With r2SCAN with spin–orbit coupling, we obtain for orthorhombic SrMgSi [Pnma] (remark: The undoped crystal's own electrons and holes change the coefficient by 10 μV/K or more up to 10¹⁸ per cm³ at 300 K, up to 10¹⁹ at 600 K and up to 10²⁰ at 900 K, and the second set's often at heavier doping and lower temperature too. Those values, of which some even have their sign reversed, hang on the gap, and on giving electrons and holes the same relaxation time. r2SCAN usually makes a gap too narrow. HSE06 gives these bands a gap of 0.35 eV) a Seebeck coefficient along a at zero doping and T = 300 K of 283 μV/K, a Seebeck coefficient along a at zero doping and T = 600 K of 108 μV/K, a Seebeck coefficient along a at zero doping and T = 900 K of 43 μV/K, an intrinsic Seebeck coefficient along the b axis at 300 K of -342 μV/K, an intrinsic Seebeck coefficient along the b axis at 600 K of -210 μV/K and an intrinsic Seebeck coefficient along the b axis at 900 K of -150 μV/K.
With HSE06 with spin–orbit coupling, we obtain for Cd2P3Cl [C2/c] an intrinsic thermopower at 900 K of -390 μV/K.